Simulation summary

Within HSE06 hybrid DFT, interstitial O near the interface of monoclinic HfO2(001) on amorphous SiO2 (0.1 Å into the monoclinic HfO2 from interface 1, bonded to 1 O at charge +2, bonded to 2 Si at charge -2) (remark: one site in one model; includes a wider rearrangement of the stack; the defect moves or rebonds away from this site; not converged with the cell's size; its depth differs with its charge; this method missed its lab check) is found to have a transition level above valence band of monoclinic HfO2 (+2/-1) of 2.01 eV, a transition level below conduction band of monoclinic HfO2 (+2/-1) of 3.67 eV, a transition level above valence band of amorphous SiO2 (+2/-1) of 2.56 eV and a transition level below conduction band of amorphous SiO2 (+2/-1) of 4.92 eV.